Compound, Space group, Case, Method, Remark, Result
cubic chromium titanium nitride CrTi15N16, Im-3m, -, r2SCAN, -, density 5.46 g/cm³; energy above competing phases 10 meV/atom; cohesive energy 6.56 eV/atom; states at Fermi level 0.36 per eV per atom
SrIn2O4, Pnma, (001) surface, "HSE06, as a correction to r2SCAN", -, electron affinity by HSE06 3.14 eV; ionisation energy by HSE06 at the most stable face 6.65 eV
monoclinic Sb3Se4, C2/m, -, r2SCAN+D4, -, formation energy -0.18 eV per atom
hexagonal hafnium aluminum carbide Hf5Al3C, P63/mcm, -, r2SCAN, -, volume 18.0 Å³ per atom
tetragonal Pt-Au compound PtAu, P4/nmm, -, r2SCAN, -, volume 16.4 Å³ per atom
Y5Re2O12, C2/m, -, r2SCAN, the magnetic order is undecided, largest atomic moment 0.23 μB; magnetisation 0.05 T; lead of parallel spins over the best other order -4 meV per magnetic atom
orthorhombic ErCrO3, -, -, r2SCAN+U+rVV10, -, shear modulus 111 GPa; Young's modulus 284 GPa
monoclinic Ce-Ni-Ru compound Ce2NiRu, P21/c, -, r2SCAN, -, net magnetic moment 0.00 μB per atom